surface reaction IrO(CH2CHCH2)_ads → IrO_ads + CH2CHCH2_ads over Ir(111) by harmonic transition-state theory on rev-vdW-DF2 (remark: this method missed its lab check on barriers) -> log10 k_f(200 °C) in s⁻¹ 8.5, log10 k_f(300 °C) in s⁻¹ 9.2, log10 k_f(400 °C) in s⁻¹ 9.8, base-10 logarithm of the per-site reverse rate constant in s⁻¹ at 300 °C and unit coverages 3.4
a-Al2O3 (7.2 F/nm²), Cl atom (in BCl2; bonded to B; Cl-B 1.84 Å) of reacted BCl3 (split into BCl2 (on O) and Cl (on Al)), adsorption density 0.90 nm⁻² by PBEsol ΔSCF on r²SCAN+rVV10 geometries (remark: not checked against measurements; one small patch, and a learned potential made the glass; the surface is metastable, as it has a lower form; other products may be lower) -> ΔBE(Cl 2p3/2) vs. Cl bonded to B in BCl3(g) -0.91 eV
gas-phase reaction Ta(iPr)F4 → TaF4 + iPr by ωB97M-V//PBE0-D3(BJ) -> bond dissociation energy at 298 K (as an enthalpy) 257.5 kJ/mol, ΔG_rxn at 298 K and 1 bar 204 kJ/mol, ΔG_rxn at 500 K and 1 bar 167 kJ/mol, ΔG_rxn at 700 K and 1 bar 130 kJ/mol
freestanding HfO2 membrane with (001) faces and 6 cation layers, derived from the polar oIII polymorph (Pca2_1), 1×2 slab, polar direction c, coverage of 2 OH⁻ (positive face) and 2 H⁺ (negative face) per 52 Å² cell, 1 substitutional Si per cell on the Hf sublattice in the negative face's first cation plane by LDA on r²SCAN+rVV10 geometries (remark: the same calculation in r2SCAN+rVV10 missed its lab check; includes a lasting rearrangement of the host) -> E_seg (vs. middle of the slab, negative = favorable) -2.095 eV per Si